Calculated properties

According to WC, a La substitutional on W (La_W) in delta-WN (dopant: La, 25%) has a density of states within about 0.4 eV of the Fermi level of 0.350 states/eV per atom.

At the PBEsol level, a neutral Bi vacancy defect (Vac_Bi) in hexagonal Bi3Se3O (P6_3/m) (28-atom supercell) (remark: doubtful) shows a density of states within about 0.4 eV of the Fermi level of 0.171 states/eV per atom.

At the vdW-DF2 level, a neutral H interstitial defect (H_i) in orthorhombic Ba4Ni (Fdd2) (Ni-rich limit, 30-atom supercell) (remark: doubtful: it includes the strain energy of another functional's geometry) shows a formation energy of -0.72 eV.

According to PBEsol+D3(BJ), monoclinic Al6PAs4Sb (Pm) has a computed widest gap near the Fermi level of 0.826 eV and a computed gap between filled and empty levels of 0.826 eV.